When trigonal KAsF6 in #156 is calculated with HSE06, on the structure from r2SCAN+rVV10, the electronic permittivity in HSE06 is 1.82.
When cubic Na13Mg4(CO3)8Cl5 in #196 is calculated with HSE06, on the structure from r2SCAN, the electronic permittivity in HSE06 is 2.35.
We ran HSE06, on the structure from r2SCAN on monoclinic Cd(SCN)2 in #12 and found that its electronic permittivity in HSE06 is 3.23.
When tetragonal Cs2HgF4 in #139 is calculated with HSE06, on the structure from r2SCAN, the electronic permittivity in HSE06 is 2.42.
We ran HSE06, on the structure from r2SCAN+rVV10 on NaAlF4 in Cmcm and found that its electronic permittivity in HSE06 is 1.81.
We ran HSE06, on the structure from r2SCAN+rVV10 on hexagonal KReP2 in #194 and found that its electronic permittivity in HSE06 is 11.71.
We ran HSE06, on the structure from r2SCAN on wurtzite LiF in P63mc and found that its electronic permittivity in HSE06 is 1.79. In the lab, LiF (Fm-3m) shows an electronic permittivity of 1.91.
We ran HSE06, on the structure from r2SCAN+rVV10 on dolomite-type CaSn(BO3)2 and found that its electronic permittivity in HSE06 is 3.00.
We ran HSE06, on the structure from r2SCAN on ilmenite NaSbO3 and found that its electronic permittivity in HSE06 is 3.01.
We ran HSE06, on the structure from r2SCAN+rVV10 on rhombohedral KLaS2 in #166 and found that its electronic permittivity in HSE06 is 4.26.
We ran HSE06, on the structure from r2SCAN on monoclinic BaBrO2(ClO2) in #8 and found that its electronic permittivity in HSE06 is 2.99.
We ran HSE06, on the structure from r2SCAN on orthorhombic KPt3(CN)7 in #20 and found that its electronic permittivity in HSE06 is 3.22.
When monoclinic ZnC4O4 in #12 is calculated with HSE06, on the structure from r2SCAN, the electronic permittivity in HSE06 is 3.48.
When Sr2PI in R-3m is calculated with HSE06, on the structure from r2SCAN+rVV10, the electronic permittivity in HSE06 is 5.04.
We ran HSE06, on the structure from r2SCAN+rVV10 on hexagonal KLiBeF4 in #173 and found that its electronic permittivity in HSE06 is 1.77.
We ran HSE06, on the structure from r2SCAN+rVV10 on KBF4 in I-42m and found that its electronic permittivity in HSE06 is 1.71.
When monoclinic LaBr3(ClO2)2 in #12 is calculated with HSE06, on the structure from r2SCAN, the electronic permittivity in HSE06 is 3.86.
We ran HSE06, on the structure from r2SCAN on Au2O(SeO3)2 in Pba2 and found that its electronic permittivity in HSE06 is 4.72.
We ran HSE06, on the structure from r2SCAN on cristobalite-type PON in #24 and found that its electronic permittivity in HSE06 is 2.97.
We ran HSE06, on the structure from r2SCAN on monoclinic Na3TaO4 in #12 and found that its electronic permittivity in HSE06 is 2.58.
When trigonal K2SiF6 in #164 is calculated with HSE06, on the structure from r2SCAN, the electronic permittivity in HSE06 is 1.92.
We ran HSE06, on the structure from r2SCAN+rVV10 on rhombohedral SrSnN2 in #166 and found that its electronic permittivity in HSE06 is 6.73.
When orthorhombic Rb2HfO3 in #63 is calculated with HSE06, on the structure from r2SCAN, the electronic permittivity in HSE06 is 2.87.
We ran HSE06, on the structure from r2SCAN on zircon-type LuPO4 in I41/amd and found that its electronic permittivity in HSE06 is 3.06.